Calculated properties

DD-PBE0 on r2SCAN geometries gives an extra Li atom in amorphous TeO2 (charge +1, mean over cells) (remark: not checked against measurements; a learned potential made the glass) an overall barrier to travel 10 Å from the most stable position of 0.98 eV.

PBEsol on r2SCAN geometries gives an Co atom added to borophosphosilicate glass (3 B : 2 P : 14 Si) (charge: +1, configurational average over supercells) (remark: not checked against measurements; the glass is a bond-switching model) an overall barrier to travel 10 Å from the most stable position of 1.58 eV.

PBEsol on r2SCAN geometries predicts that interstitial Ag in a-SiCN:H with 39 at.% H (charge: +1, configurational average over supercells) (remark: not checked against measurements; the glass is a bond-switching model) has an overall barrier to travel 10 Å from the most stable position of 1.17 eV.

r2SCAN+rVV10 on r2SCAN geometries predicts that an excess W atom dissolved in porous OSG (SiCOH) at two methyl groups per three Si (charge: +1, configurational average over supercells) (remark: not checked against measurements; the glass is a bond-switching model; a saddle is unconfirmed; an electronic state is unsure; a lower path may be missing) has an overall barrier to travel 10 Å from the most stable position of 2.52 eV.

r2SCAN+rVV10 on r2SCAN geometries predicts that rhodium interstitial in amorphous Na$_2$Si$_2$O$_5$ (charge: +1, configurational average over supercells) (remark: not checked against measurements; a learned potential made the glass) has an overall barrier to travel 10 Å from the most stable position of 2.50 eV.

r2SCAN+rVV10 on r2SCAN geometries predicts that ruthenium interstitial in amorphous MgAl$_2$O$_4$ (charge: 0, configurational average over supercells) (remark: not checked against measurements; a learned potential made the glass; an electronic state is unsure) has an overall barrier to travel 10 Å from the most stable position of 3.07 eV.

HSE06 on r2SCAN geometries gives cobalt interstitial in amorphous GeO$_2$ (charge: +2, configurational average over supercells) (remark: not checked against measurements; a learned potential made the glass) an overall barrier to travel 10 Å from the most stable position of 1.37 eV.

HSE06 on r2SCAN geometries gives an extra Sb atom in amorphous sp²-bonded BN (charge 0, mean over cells) (remark: not checked against measurements; the glass is a bond-switching model; the guest binds to a flaw of the glass in some cells; a lower path may be missing; the glass settles at the lowest site, which raises the barrier; may be too low, as a lower state was found) an overall barrier to travel 10 Å from the most stable position of 4.18 eV.

DD-PBE0 on r2SCAN geometries predicts that an extra Fe atom in amorphous Si3N4 (charge 0, mean over cells) (remark: not checked against measurements; a learned potential made the glass; charge or spin leaves the guest in some cells; the guest binds to a flaw of the glass in some cells; an electronic state is unsure; a lower path may be missing) has an overall barrier to travel 10 Å from the most stable position of 3.04 eV.

DD-PBE0 on r2SCAN geometries gives an extra Y atom in porous organosilicate glass (SiCOH) with two methyl groups to three Si (charge +1, mean over cells) (remark: not checked against measurements; the glass is a bond-switching model; a saddle is unconfirmed; a lower path may be missing) an overall barrier to travel 10 Å from the most stable position of 5.53 eV.

r2SCAN+rVV10 on r2SCAN geometries predicts that an extra Ni atom in ordinary-density amorphous SiO$_2$ built by bond switching (charge: +1, configurational average over supercells) (remark: not checked against measurements; the glass is a bond-switching model) has an overall barrier to travel 10 Å from the most stable position of 0.85 eV.

DD-PBE0 on r2SCAN geometries predicts that silver interstitial in amorphous Al$_2$O$_3$ (charge: +1, configurational average over supercells) (remark: not checked against measurements; a learned potential made the glass; a lower path may be missing; the glass settles at the lowest site, which raises the barrier) has an overall barrier to travel 10 Å from the most stable position of 2.50 eV.

DD-PBE0 on r2SCAN geometries predicts that platinum interstitial in amorphous Si$_2$N$_2$O (charge: 0, configurational average over supercells) (remark: not checked against measurements; a learned potential made the glass; the guest binds to a flaw of the glass in some cells) has an overall barrier to travel 10 Å from the most stable position of 3.04 eV.

HSE06 on r2SCAN geometries predicts that calcium interstitial in amorphous TiO$_2$ (charge: +2, configurational average over supercells) (remark: not checked against measurements; a learned potential made the glass; a lower path may be missing) has an overall barrier to travel 10 Å from the most stable position of 2.96 eV.

DD-PBE0 on r2SCAN geometries predicts that zirconium interstitial in amorphous InGaZnO$_4$ (charge: +4, configurational average over supercells) (remark: not checked against measurements; a learned potential made the glass; a lower path may be missing) has an overall barrier to travel 10 Å from the most stable position of 4.06 eV.

DD-PBE0 on r2SCAN geometries gives titanium interstitial in amorphous Si$_3$N$_4$ (charge: +1, configurational average over supercells) (remark: not checked against measurements; a learned potential made the glass; the guest binds to a flaw of the glass in some cells; a lower path may be missing; charge or spin leaves the guest in some cells) an overall barrier to travel 10 Å from the most stable position of 4.09 eV.

DD-PBE0 on r2SCAN geometries predicts that an extra Sn atom in amorphous phosphosilicate with eight Si per P (charge: 0, configurational average over supercells) (remark: not checked against measurements; the glass is a bond-switching model; an electronic state is unsure; a lower path may be missing) has an overall barrier to travel 10 Å from the most stable position of 3.36 eV.

r²SCAN predicts that an extra Ta atom in organosilicate glass (SiCOH) with two methyl groups to three Si (charge 0, mean over cells) (remark: not checked against measurements; the glass is a bond-switching model; a saddle is unconfirmed; a lower path may be missing; an electronic state is unsure; charge or spin leaves the guest in some cells) has an overall barrier to travel 10 Å from the most stable position of 5.60 eV.

r2SCAN+rVV10 on r2SCAN geometries predicts that gallium interstitial in amorphous Ta$_2$O$_5$ (charge: +3, configurational average over supercells) (remark: not checked against measurements; a learned potential made the glass) has an overall barrier to travel 10 Å from the most stable position of 2.19 eV.

r2SCAN+rVV10 on r2SCAN geometries predicts that an extra Mo atom in amorphous TiO2 (charge +6, mean over cells) (remark: not checked against measurements; a learned potential made the glass; a saddle is unconfirmed; a lower path may be missing) has an overall barrier to travel 10 Å from the most stable position of 4.20 eV.

r²SCAN predicts that magnesium interstitial in amorphous SnO$_2$ (charge: +2, configurational average over supercells) (remark: not checked against measurements; a learned potential made the glass) has an overall barrier to travel 10 Å from the most stable position of 2.81 eV.

DD-PBE0 on r2SCAN geometries predicts that one excess Co atom in amorphous Si-rich silicon nitride (SiN) hydrogenated to 13 at.% H (charge: 0, configurational average over supercells) (remark: not checked against measurements; the glass is a bond-switching model; charge or spin leaves the guest in some cells; an electronic state is unsure; a lower path may be missing) has an overall barrier to travel 10 Å from the most stable position of 2.42 eV.

r²SCAN predicts that interstitial Mg in a-SiCN:H with 21 at.% H (charge: 0, configurational average over supercells) (remark: not checked against measurements; the glass is a bond-switching model; the guest binds to a flaw of the glass in some cells; a lower path may be missing; the glass settles at the lowest site, which raises the barrier) has an overall barrier to travel 10 Å from the most stable position of 2.71 eV.

r²SCAN gives nickel interstitial in amorphous Nb$_2$O$_5$ (charge: 0, configurational average over supercells) (remark: not checked against measurements; a learned potential made the glass; charge or spin leaves the guest in some cells; an electronic state is unsure) an overall barrier to travel 10 Å from the most stable position of 1.12 eV.